According to rev-vdW-DF2, the band of the C-H stretch of CH bonded to three C (5 modes per cell) at the reacting site before the step C-H* + MoO2Cl2 → C-MoO2Cl* + HCl on diamond(111) with each topmost C atom bonded to one H atom (computational cell 0.9 nm² in area) has a harmonic wavenumber (intensity-weighted mean) of 2848 cm-1.

According to r2SCAN+rVV10//rev-vdW-DF2, Nb3P (No. 86) (remark: not checked against measurements) has an energy of formation (from solid Nb and black phosphorus) of -0.74 eV per atom.

At the PBE0-D3(BJ)//ωB97X-D3(BJ) level, the OH⁺ + Os(OH)2 + 2e⁻ fragmentation channel of gas-phase Os(OH)3 under electron impact (remark: not checked against measurements; includes a large, rough spin-orbit shift; a ground state's spin is unsure) shows a thermochemical threshold energy at 0 K of 16.44 eV.

According to harmonic transition-state theory on optB88-vdW//rev-vdW-DF2, surface decomposition of CH3CH2CH* to CH3CH2C* + H* on the Si termination of Mo3Si(110) (remark: the same calculation in rev-vdW-DF2 missed its lab check on barriers) has a log10 of the forward rate constant in s⁻¹ (200 °C) of 9.4, a log10 of the forward rate constant in s⁻¹ (300 °C) of 10.0, a log10 of the forward rate constant in s⁻¹ (400 °C) of 10.5 and a log10 of the backward rate constant in s⁻¹ (300 °C, per site at unit coverages) of 11.9.